Computed values

According to LAK with a full core hole on r²SCAN geometries, an O atom (neighbours Ga at 1.83 Å (which has 4 O), Zn at 1.94 Å (4 O), In at 2.08 Å (4 O)) in a-InGaZnO₄ at a low density of 4.75 g/cm³ (defect-free, quenched sample 4, 1 eV broadening, energy scale calibrated to ZnO's measured peak) (remark: not checked against measurements; a learned potential made the glass) has an oxygen K-edge photoabsorption cross section at peak 1 of 4 of 0.72 Mb, an O K-edge absorption cross section at the 2nd of 4 peaks of 1.02 Mb, an O K-edge absorption cross section at the 3rd of 4 peaks of 0.73 Mb and a σ_peak (O K-edge, peak 4 of 4) of 0.42 Mb.